IrSbTe [Pmn21, no. 31] was studied in MACE-MPA-0 (machine-learned potential), where its average volume per atom equals 23 Å³ per atom.
Within GGA-PBEsol, SrY3Zn2 [P4/mmm] is found to have a product of resistivity and electron mean free path in the ab plane of 12.02 10⁻¹⁶ Ω m², a ρλ figure of merit for c-axis transport of 39.20 10⁻¹⁶ Ω m², a ν_H of 0.243, a polycrystalline longitudinal sound velocity of 3.827 km/s, a transverse wave speed c_T in a polycrystalline solid of 2.230 km/s and a θ_D from the mean sound velocity of 244.6 K.
Within PET-OMat-S (machine-learned potential), Nb3Ni2 [I4/mmm, no. 139] (remark: without LO-TO splitting) is found to have an ω_max(Γ) of 223 1/cm.
Within LDA, Cu2Co2PtNi [P4/mmm, no. 123] (ε_biax = +0.5% in the (001) plane) is found to have a net magnetization of 0.7 μB/atom.
K2TiTaO6 [Fm-3m] was studied in SevenNet-l3i5 (machine-learned potential), where its bulk modulus B_0 equals 160 GPa.
WVN [P3m1, no. 156] was studied in GGA-PBEsol, where its enthalpy of formation equals -0.6 eV per atom.
Within LDA, V2WRu [Fm-3m, no. 225] (pressure: 3 GPa) is found to have an average volume per atom of 13 Å³ per atom.
NbFeP [F-43m, no. 216] (with the lattice vectors of NbFeAs) was studied in DD-RSH-CAM, where its calculated band-gap energy equals 1.2 eV.
BeCdHgS3 [P3m1] was studied in r²SCAN, where its enthalpy of formation equals -0.6 eV per atom.
Ca2ZrMnO6 [Fm-3m, no. 225] was studied in r²SCAN (remark: not the ground state), where its average volume per atom equals 12 Å³ per atom.
BaNiO2 [Cmcm] was studied in revTPSS, where its calculated smallest valence-to-conduction band gap at the same k-point equals 0.724 eV.
Within MACE-MPA-0 (machine-learned potential), Ce2O2Se [P-3m1] is found to have an enthalpy of formation of -3.1 eV per atom.